{"compound": "La2Y2Mg2AlGa", "space_group": "Pma2", "system": "superlattice with a 2 + 2 repeat", "method": "PET-OMat-S (machine-learned potential)", "V/N [A^3/atom]": 27}
{"compound": "ScNiGa", "space_group": "Imma", "method": "r2SCAN+rVV10", "V/N [A^3/atom]": 15}
{"compound": "BaPbZn2Sb2F2", "space_group": "P2_1/m", "system": "superlattice with a 2 + 2 repeat", "method": "PET-MAD-S 1.6 (machine-learned potential)", "E_form [eV per atom]": -1.5}
{"compound": "zinc blende SiSn", "method": "MACE-MPA-0 (machine-learned potential)", "bulk modulus [GPa]": 70}
{"compound": "PdPt2NiSi2", "space_group": "P3m1", "method": "MACE-MPA-0 (machine-learned potential)", "C44 [GPa]": 64.91, "ω_max(Γ) of the simulation cell [cm-1]": 321.7, "Poisson's ratio νH in the Hill approximation": 0.355, "aggregate compressional wave velocity VP [km/s]": 4.454, "transverse acoustic velocity vT in polycrystalline form [km/s]": 2.112, "θD from the mean sound velocity [K]": 290.4}
{"compound": "MgPt2In", "space_group": "P4/mmm", "method": "WC", "density of electronic states g(E) within roughly 0.4 eV on either side of the Fermi level [states/eV per atom]": 0.313}
{"compound": "WPd2Cd", "space_group": "R-3m", "method": "DFT (PBEsol)", "density of electronic states g(E) within roughly 0.4 eV on either side of the Fermi level [states/eV per atom]": 0.743}
{"compound": "MgSiAsP", "space_group": "I2_12_12_1", "system": "superlattice with a 1 + 1 repeat", "method": "SCAN+rVV10", "V/N [A^3/atom]": 22}
{"compound": "TaTi", "space_group": "P4/mmm", "system": "superlattice with a 3 + 3 repeat", "method": "EAM (force field)", "remark": "doubtful: it relaxed to a cell whose proportions differ from the given one's by over 8%", "V/N [A^3/atom]": 18}
{"compound": "Mg3ZnS2Te2", "space_group": "Pmm2", "method": "r2SCAN meta-GGA", "V/N [A^3/atom]": 27}
{"compound": "CrTi2HfC4", "space_group": "Cm", "method": "MACE-MPA-0 (machine-learned potential)", "shear modulus (VRH average) [GPa]": 178.2, "Young's modulus E in the Hill approximation [GPa]": 433.2, "ω_max(Γ) of the simulation cell [cm-1]": 702.0, "Poisson's ratio νH in the Hill approximation": 0.216, "aggregate compressional wave velocity VP [km/s]": 8.047, "transverse acoustic velocity vT in polycrystalline form [km/s]": 4.845}
{"compound": "SnMgSeTe", "space_group": "P6_3mc", "method": "DFT (PBEsol)", "electron effective mass [m_0]": 0.31}
{"compound": "Au3Sn", "space_group": "Imm2", "method": "DFT (PBEsol)", "theoretical band gap [eV]": 0.0}
{"compound": "MgFePdPt", "space_group": "Pmmm", "system": "superlattice with a 1 + 1 repeat", "method": "PBEsol+DMFT", "theoretical band gap [eV]": 0.0}
{"compound": "SrRhNiBi2", "space_group": "P4/nmm", "method": "SevenNet-l3i5 (machine-learned potential)", "V/N [A^3/atom]": 24}
{"compound": "YCrO4", "space_group": "I4_1/amd", "method": "mTASK", "net magnetic moment μ [μB/atom]": 0.2}